Computed values

[r2SCAN] W2Co5Rh in Amm2: ρλ product along the least favorable axis = 28.9 ×10⁻¹⁶ Ω m²
[r2SCAN] Sn₄Pd₅Ba₂ in Fmmm: ρλ product along the least favorable axis = 23.5 ×10⁻¹⁶ Ω m²
[r2SCAN] Ag₁₇Sr₂ in R-3m: ρλ product along the least favorable axis = 18.7 ×10⁻¹⁶ Ω m²
[r2SCAN] Y2ZrPt2 in P4/mbm: ρλ product along the least favorable axis = 22.7 ×10⁻¹⁶ Ω m²